First-principles data

At the Boltzmann equation in r2SCAN level, In1 La1 O1 (P4/nmm) (temperature: 300) shows a r2SCAN BTE mode-averaged phonon linewidth normalized by frequency at 300 K of 6.65 % and a relative coherence contribution to the lattice thermal conductivity at 300 K (BTE, r2SCAN) of 4.30 %.
According to Boltzmann equation in r2SCAN, H1 O1 S1 Y1 (P2_1/m) has a r2SCAN BTE mode-averaged phonon linewidth normalized by frequency at 300 K of 8.37 %.